[PBEsol] CaZrPbO5 (space group P-1): shear sound speed (polycrystalline) = 2.720 km s⁻¹, elastic Debye temperature θ_D = 376.9 K
[r2SCANh] Cd2Sn2PAs3 (space group C2): volume per atom = 27.3 Å³ per atom
[PET-MAD-S 1.6 (machine-learned potential)] CsIF6 (space group R-3), +1% biaxial strain in the (10-10) plane: volume per atom = 19.1 Å³ per atom
[r²SCAN] Li1 Ni1 (space group R-3m): density ρ = 4.351 g/cm3, average nearest-neighbour interatomic distance = 2.471 Å, cell parameter a = 4.643 Å, unit-cell edge length c = 12.08 Å, mean distance between the Li site and its first-shell neighbors = 2.750 Å